Calculated properties

formula & system & method & remark & result \\
\hline
GaN with 16.7% cation-site Lu doping in the layered-hexagonal (h-BN-type) phase, layers held planar & Ga$_{40}$Lu$_{8}$N$_{48}$ SQS supercell, one configuration, coherent with wurtzite (0001) at -2% biaxial strain & r2SCAN+rVV10 & - & V per cation 24.56 Å^3; axial ratio 1.731; σ$_{∥}$ (mean in-plane stress, tensile positive) -19.0 GPa \\
antipolar orthorhombic (Pbca) HfO2 with In on 12.5% of the cation sites and compensating vacancies on 3.12% of the O sites & stress-free, one quasi-random Hf28In4O62 cell & r2SCAN+rVV10 & - & V per cation 33.21 Å^3 \\
wurtzite GaN co-doped with Mg (25% of cation sites) and Hf (25% of cation sites) & stress-free, Ga$_{24}$Mg$_{12}$Hf$_{12}$N$_{48}$ SQS supercell, one configuration & r2SCAN+rVV10 & - & V per cation 25.02 Å^3; axial ratio 1.554; average internal cell parameter u, in units of c 0.3891 \\
t-phase HfO$_{2}$ (P42/nmc) doped with 3.12% Gd (cation-site basis) and 1.56% F (anion-site basis) & stress-free, Hf$_{31}$GdO$_{63}$F SQS supercell, one configuration & r2SCAN+rVV10 & - & V per cation 33.23 Å^3 \\
beryllium-doped cubic rocksalt Al$_{0.75}$Sc$_{0.25}$N (12.5% of cation sites) with a compensating nitrogen deficiency of 4.17% of the N sites & stress-free, Al$_{30}$Sc$_{12}$Be$_{6}$N$_{46}$ SQS supercell, one configuration & r2SCAN+rVV10 & - & V per cation 18.29 Å^3 \\
Sc-substituted polar orthorhombic HfO$_{2}$ with Sc on 6.25% of cation sites, having compensating vacancies on 1.56% and uncompensated vacancies on 3.12% of its O sites & zero external stress, single Hf$_{30}$Sc$_{2}$O$_{61}$ SQS cell, concerted ferroelectric switching by O migration across the cation layers via Pbcm & r2SCAN+rVV10 & - & volume per cation site (TS) 32.05 Å^3; calculated energy gap (at the transition state) 1.30 eV \\
wurtzite AlN co-doped with B (16.7% of cation sites) and Gd (16.7% of cation sites) & stress-free, Al$_{32}$B$_{8}$Gd$_{8}$N$_{48}$ SQS supercell, one configuration & r2SCAN+rVV10 & - & V per cation 22.05 Å^3; axial ratio 1.517; average internal cell parameter u, in units of c 0.3846 \\
wurtzite Al$_{0.67}$Sc$_{0.33}$N with 16.7% Ga on the cation sublattice & (0001) thin film, -1% epitaxial strain, one Al$_{24}$Sc$_{16}$Ga$_{8}$N$_{48}$ SQS supercell, lowest unconstrained path found for ferroelectric switching of 48 f.u. & r2SCAN+rVV10 & - & volume per cation site (TS) 23.61 Å^3; lattice parameter ratio c/a of the transition-state structure 1.607; calculated energy gap (at the transition state) 3.60 eV \\
antipolar Pbca polymorph of HfO$_{2}$ containing 3.12% aluminum in its cation sublattice and 1.56% fluorine in its anion sublattice & stress-free, Hf$_{31}$AlO$_{63}$F SQS supercell, one configuration & r2SCAN+rVV10 & - & V per cation 32.74 Å^3 \\
lanthanum- and germanium-doped Pca2_1 ZrO$_{2}$ with the two dopants on 12.5% and 6.25% of the cation sites respectively and 3.12% of the O sites vacant for charge compensation & stress-free, Zr$_{26}$La$_{4}$Ge$_{2}$O$_{62}$ SQS supercell, one configuration & r2SCAN+rVV10 & the polar phase is strongly distorted; a more distorted form of the stress-free polar phase is lower & V per cation 35.31 Å^3; mean polar shift of the anions from ideal fluorite positions 0.204 Å \\
polar orthorhombic (Pca21) Hf0.5Zr0.5O2 with La on 3.12% of the cation sites, Sc on 3.12% of the cation sites and compensating vacancies on 1.56% of the O sites & stress-free, one quasi-random Hf15Zr15LaScO63 cell, uniform polarization reversal with oxygen crossing the cation planes, through Pbcm & r2SCAN+rVV10 & - & volume per cation site (TS) 33.02 Å^3; calculated energy gap (at the transition state) 3.87 eV \\
vacancy-compensated Hf-doped rocksalt GaN (Hf on 6.25% and vacancies on 2.08% of all cation sites) & stress-free, Ga$_{44}$Hf$_{3}$N$_{48}$ SQS supercell, one configuration & r2SCAN+rVV10 & - & V per cation 19.04 Å^3 \\
tetragonal (P42/nmc) ZrO2 with Ge on 9.38% of the cation sites & stress-free, one quasi-random Zr29Ge3O64 cell & r2SCAN+rVV10 & - & V per cation 33.36 Å^3 \\
B-doped zinc-blende AlN (20.8% of cations replaced) & stress-free, Al$_{38}$B$_{10}$N$_{48}$ SQS supercell, one configuration & r2SCAN+rVV10 & - & V per cation 18.79 Å^3 \\
ZB GaN with O at 6.25% of the anion sites and charge-balancing vacancies at 2.08% of the cation sites & no applied stress or strain, modeled with a Ga$_{47}$N$_{45}$O$_{3}$ cell & r2SCAN+rVV10 & - & V per cation 22.58 Å^3 \\
wurtzite Al0.67Sc0.33N with Ga on 8.33% of the cation sites & (0001) film at +1% biaxial strain, one quasi-random Al28Sc16Ga4N48 cell & r2SCAN+rVV10 & - & V per cation 23.35 Å^3; axial ratio 1.502; average internal cell parameter u, in units of c 0.3999; σ$_{∥}$ (mean in-plane stress, tensile positive) 2.8 GPa \\
vacancy-compensated Al-doped Hf$_{0.5}$Zr$_{0.5}$O$_{2}$ (monoclinic, P21/c) with 6.25% Al on cation sites and 1.56% vacancies on O sites & lattice-matched to the polar phase's (001) plane under 0% biaxial strain, own minimum-energy orientation, cation disorder from a single Hf$_{15}$Zr$_{15}$Al$_{2}$O$_{63}$ SQS & r2SCAN+rVV10 & - & V per cation 34.18 Å^3; σ$_{∥}$ (mean in-plane stress, tensile positive) -0.2 GPa \\
Y-substituted polar orthorhombic ZrO$_{2}$ with Y on 6.25% of cation sites, having compensating vacancies on 1.56% and uncompensated vacancies on 3.12% of its O sites & zero external stress, single Zr$_{30}$Y$_{2}$O$_{61}$ SQS cell, concerted ferroelectric switching by O migration across the cation layers via Pbcm & r2SCAN+rVV10 & - & volume per cation site (TS) 33.01 Å^3; calculated energy gap (at the transition state) 0.68 eV \\
polar orthorhombic (Pca21) HfO2 with Ce on 6.25% of the cation sites & clamped to the polar phase's (001) plane at -3% biaxial strain, in its own lowest orientation, one quasi-random Hf30Ce2O64 cell & r2SCAN+rVV10 & - & V per cation 33.10 Å^3; σ$_{∥}$ (mean in-plane stress, tensile positive) -5.3 GPa \\
Ce-substituted ZrO$_{2}$ with the tetragonal P42/nmc structure and an Ce cation fraction of 6.25% & lattice-matched to the polar phase's (001) plane under +1% biaxial strain, own minimum-energy orientation, cation disorder from a single Zr$_{30}$Ce$_{2}$O$_{64}$ SQS & r2SCAN+rVV10 & - & V per cation 34.84 Å^3; σ$_{∥}$ (mean in-plane stress, tensile positive) 5.0 GPa \\
tetragonal Hf$_{0.5}$Zr$_{0.5}$O$_{2}$ (P42/nmc) with cation sites 6.25% occupied by Sn and O sites 1.56% vacant, uncompensated & stress-free, Hf$_{15}$Zr$_{15}$Sn$_{2}$O$_{63}$ SQS supercell, one configuration & r2SCAN+rVV10 & - & V per cation 33.47 Å^3 \\
Yb-doped polar orthorhombic HfO$_{2}$ (Pca2₁) with Yb on 12.5% of cation sites and charge-compensating vacancies on 3.12% of O sites & stress-free, Hf$_{28}$Yb$_{4}$O$_{62}$ SQS supercell, one configuration & r2SCAN+rVV10 & - & V per cation 33.68 Å^3; mean polar shift of the anions from ideal fluorite positions 0.242 Å \\
Al$_{0.83}$Sc$_{0.17}$N with 16.7% cation-site In doping in the layered-hexagonal (h-BN-type) phase, layers held planar & stress-free, Al$_{32}$Sc$_{8}$In$_{8}$N$_{48}$ SQS supercell, one configuration & r2SCAN+rVV10 & - & V per cation 22.30 Å^3; axial ratio 1.277 \\
HfO$_{2}$ (monoclinic, P21/c) & epitaxial constraint: polar phase (111), biaxial strain +1%, orientation chosen by lowest energy for this phase & r2SCAN+rVV10 & - & V per cation 32.70 Å^3; σ$_{∥}$ (mean in-plane stress, tensile positive) -5.9 GPa \\
tetragonal P42/nmc ZrO$_{2}$ & epitaxial constraint: polar phase (011), biaxial strain -2%, orientation chosen by lowest energy for this phase & r2SCAN+rVV10 & - & V per cation 33.10 Å^3; σ$_{∥}$ (mean in-plane stress, tensile positive) -4.5 GPa \\
Pca2₁ Hf$_{0.5}$Zr$_{0.5}$O$_{2}$ with In on 3.12% and Ta on 3.12% of the cation sites & stress-free, Hf$_{15}$Zr$_{15}$InTaO$_{64}$ SQS supercell, one configuration & r2SCAN+rVV10 & - & V per cation 33.47 Å^3; mean polar shift of the anions from ideal fluorite positions 0.287 Å \\
Gd-substituted Pbca Hf$_{0.5}$Zr$_{0.5}$O$_{2}$ (antipolar orthorhombic), Gd/(all cations) = 6.25%, compensating O vacancy site fraction = 1.56% & lattice-matched to the polar phase's (111) plane under -1% biaxial strain, own minimum-energy orientation, cation disorder from a single Hf$_{15}$Zr$_{15}$Gd$_{2}$O$_{63}$ SQS & r2SCAN+rVV10 & - & V per cation 33.36 Å^3; σ$_{∥}$ (mean in-plane stress, tensile positive) -3.7 GPa \\
wurtzite ZnO with 16.7% Mg on the cation sublattice & (0001) thin film, in-plane biaxial strain -1%, one Zn$_{40}$Mg$_{8}$O$_{48}$ quasirandom supercell, homogeneous ferroelectric switching along the path through the planar h-BN-like configuration & r2SCAN+rVV10 & - & volume per cation site (TS) 21.57 Å^3; lattice parameter ratio c/a of the transition-state structure 1.521; calculated energy gap (at the transition state) 1.86 eV \\
polar orthorhombic (Pca21) ZrO2 with Sr on 3.12% of the cation sites and compensating vacancies on 1.56% of the O sites & (111) film at -1% biaxial strain, one quasi-random Zr31SrO63 cell, uniform polarization reversal through the tetragonal structure & r2SCAN+rVV10 & - & volume per cation site (TS) 33.93 Å^3; calculated energy gap (at the transition state) 4.09 eV \\
barium-doped o-HfO$_{2}$ (Pbcn), dopant content 9.38% of cation sites, compensating oxygen-vacancy content 4.69% of oxygen sites & stress-free, Hf$_{29}$Ba$_{3}$O$_{61}$ SQS supercell, one configuration & r2SCAN+rVV10 & - & V per cation 35.58 Å^3 \\
polar orthorhombic (Pca21) ZrO2 with Sc on 6.25% of the cation sites and compensating vacancies on 1.56% of the O sites & (001) film at +3% biaxial strain, one quasi-random Zr30Sc2O63 cell, lowest unconstrained path found for polarization reversal in 32 formula units & r2SCAN+rVV10 & - & volume per cation site (TS) 35.51 Å^3; calculated energy gap (at the transition state) 3.95 eV \\
wurtzite AlN with 25% Y on the cation sublattice & stress-free, Al$_{36}$Y$_{12}$N$_{48}$ SQS supercell, one configuration & r2SCAN+rVV10 & - & V per cation 23.90 Å^3; axial ratio 1.559; average internal cell parameter u, in units of c 0.3901 \\